HSE06 on r2SCAN geometries gives β-Ga2O3 (C2/m) with Lu on 8.33% of the Ga sites (3.2×10²¹ cm⁻³) (periodic array of neutral dopants, site beside 6 O, at the undoped r2SCAN lattice, no spin-orbit coupling) (remark: not checked against measurements) a band velocity relative to the undoped band's (corrected for the array's band folding, conduction band, at the level that one electron per dopant would reach) of 0.99, a spectral weight kept by the unfolded band (conduction band, at the level that one electron per dopant would reach) of 92 %, a share of the band on Lu (conduction band, at the level that one electron per dopant would reach) of 2.1 % and a share of the band on the replaced atom before doping (conduction band, at the level that one electron per dopant would reach) of 4.1 %.

PBEsol gives Ti-site-substituted SrTiO3 in the perovskite structure (1 Zr per 4 f.u.) (P1 phase, (111) thin film with 0% in-plane biaxial strain, axes apc ≤ bpc ≤ cpc) (remark: the same calculation in PBEsol on the r2SCAN+rVV10 structure missed its lab check; for one orientation of the dopants) an optical permittivity along a of 5.59, an optical permittivity along b of 5.60 and an optical permittivity along c of 5.47.

r2SCAN+rVV10 predicts that OH-bearing a-InGaZnO4 + 6.9 HF(ads)/nm² in a rearranged geometry (periodic surface cell, 1.16 nm² in area) (remark: a rebuilt layer, which a real surface needn't reach; from a provisional projection; one patch of a glass that a learned potential made) has a mean ICOHP of the intact back bonds to Ga, In, Zn before the modification (surface O bonded to 1 H of the added atoms) of -4.24 eV and a mean ICOHP of the intact back bonds to Ga, In, Zn after the modification (surface O bonded to 1 H of the added atoms) of -3.40 eV.

r2SCAN+rVV10 predicts that the reaction HfI4 → HfI3* + I* on bare W(110) (1.13 nm² cell) (remark: not checked against measurements; other bonds change too) has a reaction energy (from the separated reactants to the adsorbed products) of -5.50 eV.

HSE06 on r2SCAN geometries predicts that the coherent twin boundary on (111) in aluminum arsenide (AlAs) (F-43m, cubic) (rotation twin, +3% strain along the plane normal (tension positive), mechanical work at that constant stress taken into account, period 34 Å) (remark: not checked against measurements; a shift away from the gap comes only from the repetition) has a theoretical band gap narrowing of -0.042 eV, a valence band edge relative to the perfect crystal's of 0.012 eV and a conduction band edge relative to the perfect crystal's of 0.053 eV.

r2SCAN predicts that interstitial Al in ZrO2 (Pca21) has a Bader charge of the Al atom (defect charge +3) of 2.58 e, a Bader charge of the Al atom (defect charge +1) of 1.98 e, a Bader charge of the Al atom (defect charge 0) of 2.02 e and a Bader charge of the Al atom (defect charge -1) of 2.06 e.

LAK on r2SCAN geometries gives an O atom (bonded to 4 In; 3.91 Å from the defect) at interstitial H (charge +1; as a hydroxyl; nearest metals In at 2.4 Å, Ga at 2.6 Å, In at 2.7 Å, In at 2.9 Å and Ga at 3.2 Å) in a-InGaO (In:Ga = 3:1) (remark: such values missed their lab check; a learned potential made the glass) a quadrupole coupling C_Q of ¹⁷O of 2.08 MHz.

HSE06 predicts that a S dopant on a C site (S_C) in 4H-silicon carbide (4H, hexagonal carbon site, neutral charge state) (remark: from a small supercell, whose images affect the defect strongly) has an on-site force constant of S (softest direction) of 13.6 eV/Å², an on-site force constant of S (intermediate direction) of 21.1 eV/Å² and an on-site force constant of S (stiffest direction) of 21.2 eV/Å².

PBE0-D3(BJ) gives gaseous CuCl(OH2) a dipole moment of 8.18 D, a HOMO energy of -6.77 eV, a theoretical HOMO-LUMO gap of 5.08 eV, a zero-point energy of 68.6 kJ/mol, a standard entropy at 298 K of 302 J/(mol K) and a harmonic wavenumber of the strongest infrared band of 431 cm-1.

r2SCAN+rVV10 predicts that t-phase ZrO2 (P42/nmc) with 6.25% Mg (cation-site basis) and 3.12% compensating O vacancies (O-site basis) (cell and ions relaxed to zero stress, single Zr30Mg2O62 SQS cell) has a mean Born effective charge of Mg of 2.27 e, a mean Born effective charge of Zr of 5.36 e and a mean Born effective charge of O of -2.67 e.

ωB97M(2)//PBE0-D3(BJ) gives the gas-phase reaction BH2Br → BH2 + Br (remark: not checked against measurements) a reaction enthalpy at 298 K of 446.6 kJ/mol.

PBEsol gives an Al-vacancy complex (Al_Au–V_Au) in gold (Au) (in the lowest-energy configuration along its migration path) (remark: a rival form or path lies close; this method missed its lab check) a lowest principal value of the elastic dipole (positive if it expands the crystal) of -10.8 eV, a middle principal value of the elastic dipole (positive if it expands the crystal) of -10.3 eV and a highest principal value of the elastic dipole (positive if it expands the crystal) of -10.3 eV.

PBE0-D3(BJ)//ωB97X-D3(BJ) predicts that the gas-phase dissociative ionization e⁻ + ZnMe(dmp) → ZnMe⁺ + dmp + 2 e⁻ (dmp: 3-dimethylaminopropyl) (remark: not checked against measurements) has a thermochemical threshold energy at 0 K of 10.48 eV.

HSE06 (relaxed in HSE06) gives self-trapped holes (a peroxide at charge +2) in amorphous In-Ga-Zn oxide (In:Ga:Zn = 1:1:2) (on atoms within a few Å of an O site at the top of the valence band, originally bonded to Zn at 1.88 Å, Zn at 1.90 Å, Zn at 1.91 Å) (remark: a learned potential made the glass; not checked against measurements, and a related check on crystals missed; one site in one model; includes a lasting rearrangement of the glass) a transition level below conduction band (+2/0) of 1.85 eV, a transition level below conduction band (+2/+1) of 1.82 eV, a transition level above valence band (+2/0) of 0.66 eV and a transition level above valence band (+2/+1) of 0.68 eV.

harmonic transition-state theory on rev-vdW-DF2 predicts that the reaction SiH2N(C(CH3)(NCH3))(CH3)* → Me-amd* + SiH2* on Ni(111) (Me-amd: N,N'-dimethylacetamidinate) (remark: this method missed its lab check on barriers) has a log10 of the forward rate constant in s⁻¹ (200 °C) of 10.0, a log10 of the forward rate constant in s⁻¹ (300 °C) of 10.6, a log10 of the forward rate constant in s⁻¹ (400 °C) of 11.0 and a log10 of the backward rate constant in s⁻¹ (300 °C, per site at unit coverages) of 9.7.

detailed balance with unit sticking on rev-vdW-DF2 predicts that adsorbed HF on Mo(321) (remark: this method missed its lab check on binding energies) has a log10 of the desorption rate constant in s⁻¹ (200 °C) of 8.8, a log10 of the desorption rate constant in s⁻¹ (300 °C) of 9.8 and a log10 of the desorption rate constant in s⁻¹ (400 °C) of 10.5.

PBEsol on rescaled r2SCAN geometries gives Br trapped at a vacancy in Ir (Fm-3m) (Br next to 12 Ir, including the vacancy's formation, Br taken from HBr with release of H2) (remark: not checked against measurements) a solution energy (without zero-point energy) of 4.80 eV and a solution energy (with zero-point energy from r2SCAN) of 4.78 eV.

ωB97M-V//r2SCAN+rVV10 predicts that Si2Cl6/Si(100)-(2×1)-F (one F bonded to each dimer atom) (adsorbed as the whole molecule, 0.85 per square nanometre) (remark: not checked against measurements) has an adsorption energy (negative if bound) of -0.58 eV.

r2SCAN-D4/SMD//B3LYP-D4 predicts that the aqueous cleavage of the B-N bond of B(OH)2-NHBH2 (a cluster model of boron nitride) by H3PO4 (associative attack at 1 molar etchant, with 3 more water molecules included explicitly) (remark: this method missed its lab check) has a Gibbs energy of the reactant complex relative to the separated reactants (25 °C) of 17.0 kJ/mol, a Gibbs energy of the first transition state relative to the separated reactants (B-O forms, 25 °C) of 50.7 kJ/mol, a Gibbs energy of the first intermediate relative to the separated reactants (adduct, 25 °C) of 39.4 kJ/mol, a Gibbs energy of the second transition state relative to the separated reactants (H transfer, 25 °C) of 40.6 kJ/mol, a Gibbs energy of the second intermediate relative to the separated reactants (adduct, 25 °C) of 44.5 kJ/mol and a Gibbs energy of the third transition state relative to the separated reactants (4 H transfers, 25 °C) of 74.2 kJ/mol.

rev-vdW-DF2 on r2SCAN+rVV10 geometries gives the reaction Si-C + H2O → Si-OH + H-C of one molecule with one Si-C bond in organosilicate glass (SiCOH) with CH2 as a quarter of its bridges (modelled as Si32C16O48H32) (at one 1.86 Å bond picked as typical, with the attacked Si bonded to 3 O and 1 C, and the leaving C to 2 H and 2 Si at angles of 106°, 109° and 117° to the bond) (remark: barely checked against measurements; the glass is a bond-switching model; probably about 0.2 eV too low, to judge by coupled cluster on molecules) a transition-state energy (relative to the free gas and the empty glass) of 1.91 eV and an activation barrier (from the molecule's lowest state beside the bond) of 2.28 eV.

ωB97M-V without VV10//ωB97X-D3(BJ) predicts that gaseous As(SiH3) (name: (silyl)arsenic) (remark: not checked against measurements) has a mean static electronic polarizability of 9.39 Å³.

r2SCAN on r2SCAN+rVV10 geometries gives a C atom (in C11H25HfN3; bonded to H, 2 C and Hf; one of 5 alike) of reacted HfCp(NMe2)3 (turned into C11H25HfN3 (with H2 from the slab, on O)) on alpha-quartz SiO2(0001) bearing 9.7 geminal silanol groups per square nanometer (adsorbate coverage of 0.70 per nm²) (remark: other products may be lower) a Bader charge of C (ground state) of -0.10 e, a Bader charge of C (with the core hole, counting its charge) of -1.29 e, an adsorbate's gain of Bader electrons with the core hole (which overstates the charge transfer) of 0.11 and a range of the initial-state C 1s shifts over the like atoms (highest less lowest) of 0.26 eV.

B2GP-PLYP-D3(BJ)//ωB97X-D3(BJ) gives the YO⁺ + OH + 2e⁻ channel in electron ionization of gas-phase YO(OH) (remark: not checked against measurements) a thermochemical threshold energy at 0 K of 10.67 eV.

PBEsol gives calcium- and hafnium-codoped wurtzite Al0.75Sc0.25N, with 2.08% and 2.08% of cation sites occupied, respectively (cell and ions relaxed to zero stress, single Al34Sc12HfCaN48 SQS cell) (remark: the same calculation in r2SCAN+rVV10 missed its lab check) an electromechanical coupling kt² of 18.0 %.